tetragonal Ni1 Pd1 Si2 Sr1 [I-4m2, No. 119] by DFT-r2SCAN → reflectance at 450 nm 39 %, reflectance at 550 nm 41 %, reflectance at 633 nm 47 %, reflectance at 650 nm 50 %
tetragonal Ir5 Nb4 W1 [P4/mmm, No. 123] by DFT-r2SCAN → reflectance at 450 nm 59 %, reflectance at 550 nm 57 %, reflectance at 633 nm 52 %, reflectance at 650 nm 52 %
orthorhombic Ca6 Si1 Zn5 [Cmmm, No. 65] by DFT-r2SCAN → reflectance at 450 nm 54 %, reflectance at 550 nm 55 %, reflectance at 633 nm 58 %, reflectance at 650 nm 60 %
BaAu7Ge2 [Cmmm] by DFT-r2SCAN → reflectance at 450 nm 48 %, reflectance at 550 nm 43 %, reflectance at 633 nm 48 %, reflectance at 650 nm 50 %